Calculated properties

- ordered In0.6Ga0.4N (space group R3m, No. 160): PBE formation enthalpy -0.03 eV per atom
- SiC (space group P3m1, No. 156), +2% uniaxial strain along [0001]: GFN1-xTB (tight binding) m_h* (harmonic average over directions) 0.909 m_0, strain energy per atom 5.866 meV/atom, σ_uniaxial (tensile > 0) 8.240 GPa [measured: unstrained SiC (phase not stated): hole mass = 1 m_e (mean value)]